[PET-OMAD-S (machine-learned potential)] Cd3B2Si3C2 [P-6m2]: lowest zone-center optical phonon frequency (negative if imaginary) = -164.3 cm^-1
[r²SCAN] MgN2 [I4/mmm]: lowest zone-center optical phonon frequency (negative if imaginary) = 183.3 cm^-1
[PBEsol] Mg3CdO4 [Pm-3m], biaxially strained by +1% in the (001) plane: lowest zone-center optical phonon frequency (negative if imaginary) = 135.2 cm^-1, average high-frequency dielectric constant = 3.981, long-wavelength refractive index n_∞ averaged over polarisation directions = 1.995, birefringence (n_e − n_o) = -0.008
[MACE-MPA-0 (machine-learned potential)] Pb2TaTiO6 [Fm-3m]: lowest zone-center optical phonon frequency (negative if imaginary) = -79.25 cm^-1
[rev-vdW-DF2] WMoSe2Te2 [P-6m2], biaxially strained by -1.2% in the (0001) plane: lowest zone-center optical phonon frequency (negative if imaginary) = 25.81 cm^-1
[PBE] YAgOS [I-4m2], pressurized to 6 GPa: lowest zone-center optical phonon frequency (negative if imaginary) = -236.2 cm^-1
[SevenNet-0+D3(BJ) (machine-learned potential)] monoclinic InSe (remark: doubtful: it relaxed to a cell whose proportions differ from the given one's by over 8%): lowest zone-center optical phonon frequency (negative if imaginary) = 31.76 cm^-1
[SevenNet-0 (machine-learned potential)] Mg2HfZrO6 [I4/m]: lowest zone-center optical phonon frequency (negative if imaginary) = -280.7 cm^-1
[GFN1-xTB (tight binding)] InN, -3.6% biaxial strain in (11-20), no Poisson relaxation: lowest zone-center optical phonon frequency (negative if imaginary) = 63.17 cm^-1
[PBEsol] MgZnO2 [P3m1]: lowest zone-center optical phonon frequency (negative if imaginary) = 131.1 cm^-1, average high-frequency dielectric constant = 3.806, long-wavelength refractive index n_∞ averaged over polarisation directions = 1.951
[MACE-MPA-0 (machine-learned potential)] Na3In3P2 [Pmmm]: lowest zone-center optical phonon frequency (negative if imaginary) = -93.79 cm^-1
[MACE-MPA-0+D3(BJ) (machine-learned potential)] MgZn5O6 [Cm]: lowest zone-center optical phonon frequency (negative if imaginary) = 91.70 cm^-1
[PBEsol] LaYS3 [P3m1], -0.5% uniaxial strain along [11-20]: lowest zone-center optical phonon frequency (negative if imaginary) = 83.61 cm^-1
[GFN1-xTB (tight binding)] Al4P3As [I-42m]: lowest zone-center optical phonon frequency (negative if imaginary) = 100.7 cm^-1
[PET-OMat-S (machine-learned potential)] Li2BiNbO6 [Fm-3m]: lowest zone-center optical phonon frequency (negative if imaginary) = -227.7 cm^-1
[MACE-MPA-0+D3(BJ) (machine-learned potential)] GaAl2BSb4 [Pm]: lowest zone-center optical phonon frequency (negative if imaginary) = 49.61 cm^-1
[PET-OMat-S (machine-learned potential)] VNiSi [F-43m]: lowest zone-center optical phonon frequency (negative if imaginary) = 281.1 cm^-1
[PET-OMAD-S+D3(BJ) (machine-learned potential)] GaB3N2P2 [Pmm2]: lowest zone-center optical phonon frequency (negative if imaginary) = -136.6 cm^-1
[MACE-MPA-0 (machine-learned potential)] MnFePb4 [I422]: lowest zone-center optical phonon frequency (negative if imaginary) = -53.47 cm^-1
[GFN1-xTB (tight binding)] SnGe [F-43m], +3% biaxial strain in (001), no Poisson relaxation: lowest zone-center optical phonon frequency (negative if imaginary) = 207.9 cm^-1
[PBE] HfNbC2 [P4/mmm], biaxially strained by -1.6% in the (100) plane: lowest zone-center optical phonon frequency (negative if imaginary) = 190.6 cm^-1
[PBEsol] Ca6PBiCl6 [P4/mmm]: lowest zone-center optical phonon frequency (negative if imaginary) = 45.36 cm^-1
[PBEsol] WMoO6 [P4mm]: lowest zone-center optical phonon frequency (negative if imaginary) = -267.4 cm^-1
[PET-OMAD-S (machine-learned potential)] B2NP [R3m], -1.5% biaxial strain in the (0001) plane: lowest zone-center optical phonon frequency (negative if imaginary) = 279.8 cm^-1
[PET-OMat-S (machine-learned potential)] PbAl2Te4 [I422]: lowest zone-center optical phonon frequency (negative if imaginary) = -40.79 cm^-1
[PET-OMAD-S (machine-learned potential)] CdZnTe2 [P3m1]: lowest zone-center optical phonon frequency (negative if imaginary) = 33.31 cm^-1
[MACE-MPA-0 (machine-learned potential)] IrOS [Cmmm]: lowest zone-center optical phonon frequency (negative if imaginary) = -90.62 cm^-1
[PBEsol] Ge2Sc2SeTe4 [Cm]: lowest zone-center optical phonon frequency (negative if imaginary) = 41.15 cm^-1
[CHGNet 0.3.0+D3(BJ) (machine-learned potential)] Sc2AlN3 [Immm], +3% biaxial strain in (001), no Poisson relaxation: lowest zone-center optical phonon frequency (negative if imaginary) = -68.26 cm^-1
[PET-OMat-S (machine-learned potential)] Co2Fe2Ni [I4mm]: lowest zone-center optical phonon frequency (negative if imaginary) = 108.1 cm^-1
[MEAM (force field)] MgAl2 [Fd-3m], biaxially strained by -0.75% in the (001) plane: lowest zone-center optical phonon frequency (negative if imaginary) = 125.8 cm^-1
[SevenNet-l3i5 (machine-learned potential)] Heusler MnCo2Si: lowest zone-center optical phonon frequency (negative if imaginary) = 170.2 cm^-1